First-principles data

1. Y2Co2Ga (Immm): DFT-r2SCAN (remark: without LO-TO splitting) highest Γ-point phonon frequency 200 cm-1
2. Al3GaP3Sb (No. 8), at p = 1 GPa: DFT-PBEsol (remark: without LO-TO splitting) highest Γ-point phonon frequency 428 cm-1
3. InMgBr2Cl (No. 123), uniaxial [110] strain of +2%: DFT-PBEsol (remark: without LO-TO splitting) highest Γ-point phonon frequency 348 cm-1
4. CaAuAgGe2 (calcium gold silver germanide) (No. 119): DFT-r2SCAN (remark: without LO-TO splitting) highest Γ-point phonon frequency 253 cm-1
5. CaSr2O2ClBr (No. 107): DFT-PBEsol (remark: without LO-TO splitting) highest Γ-point phonon frequency 543 cm-1
6. Na2InGaS4 (sodium indium gallium sulfide) (No. 121): DFT-PBEsol (remark: without LO-TO splitting) highest Γ-point phonon frequency 354 cm-1
7. RbCsMgBrCl3 (I4mm): WC (remark: without LO-TO splitting) highest Γ-point phonon frequency 274 cm-1
8. TlAlMo2O8 (thallium aluminum molybdenum oxide) (No. 164): DFT-r2SCAN (remark: without LO-TO splitting) highest Γ-point phonon frequency 1014 cm-1